Computed values

Crystal, Case, Functional, Remark, Gibbs energy barrier at 25 °C (largest rise from the reactants or any minimum reached first) [kJ/mol], "Log10 of the Eyring rate per bond in s⁻¹ (25 °C, 1 mol/L of etchant)"
aqueous cleavage of the Si-O bond of Si(OSiH3)2(SiH3)-OSiH3 (a cluster model of silicon's native oxide) by F⁻, "3 further explicit waters, etchant at 1 mol/L, associative path", PBE0-D3(BJ)/SMD//B3LYP-D4, this method missed its lab check, 74.8, -0.3